α-quartz SiO2 (P3221), Ge on Si's site next to a vacancy of O, charge +1, spin 1/2, about C1 symmetry, nucleus: O with 1 Si at 1.61 Å and 1 Ge at 1.75 Å, 1.75 Å from the atom with the most spin, the 2nd highest in isotropic coupling's size of 3 such / PBEsol on HSE06 geometries (remark: this charge is never the stable one) / isotropic ¹⁷O hyperfine coupling a -80.5 MHz / axial ¹⁷O hyperfine coupling b (A∥ = a + 2b) -12.4 MHz / quadrupole coupling eQVzz/h of ¹⁷O -6.35 MHz / net spin on the atom (in its Voronoi cell) 0.078 electrons
surface-bound Al(N(CH3)2)F2 on Al3Ta (110), Al-terminated / r2SCAN+rVV10//rev-vdW-DF2 (remark: the same calculation in rev-vdW-DF2 missed its lab check on binding energies) / harmonic free energy of adsorption at 10 Pa (200 °C) -1.60 eV / harmonic free energy of adsorption at 10 Pa (300 °C) -1.31 eV / harmonic free energy of adsorption at 10 Pa (400 °C) -1.03 eV